FeRh₂Se₄ [C2/m, #12], temp. 600 K by r²SCAN => 50% thermal conductivity accumulation frequency at 100 nm grain size 63 1/cm, 90% thermal conductivity accumulation frequency at 100 nm grain size 133 1/cm
SrIrIn₂ [Cmcm, #63] by r²SCAN => In rms displacement from equilibrium along a, ⟨u_a²⟩^(1/2), at 298 K 0.092 angstrom, In rms displacement from equilibrium along b, ⟨u_b²⟩^(1/2), at 298 K 0.110 angstrom, root mean square atomic displacement (In, ∥ c, 298 K) 0.090 angstrom
NiGaS₂ [I2₁2₁2₁, #24] by r²SCAN => vibrational Helmholtz energy A_vib at 50 K 41 meV per atom, vibrational Helmholtz energy A_vib at 100 K 38 meV per atom, vibrational Helmholtz energy A_vib at 200 K 23 meV per atom, vibrational Helmholtz energy A_vib at 298 K -2 meV per atom, vibrational Helmholtz energy A_vib at 600 K -119 meV per atom, vibrational Helmholtz energy A_vib at 1000 K -334 meV per atom
CaRu₂As₂ [I4/mmm, #139] by HSE06+SOC => thermopower of the undoped material at room temperature assuming DOS-proportional scattering -2 uV/K, thermopower of the undoped material at 600 K assuming DOS-proportional scattering -4 uV/K, thermopower of the undoped material at 900 K assuming DOS-proportional scattering -7 uV/K